Computed values

V_Si near the interface of SiO$_{2}$ on strain-relaxed Si$_{0.5}$Ge$_{0.5}$(001), 1.8 Å into the Si0.5Ge0.5 from interface 2, at a site bonded to 1 Ge + 1 O + 2 Si by TASK (remark: one site in one model; one charge is only metastable; the defect moves or rebonds away from this site; includes a wider rearrangement of the stack; the same calculation in HSE06 missed its lab check) => transition level above valence band of Si0.5Ge0.5 (+2/+1) -0.58 eV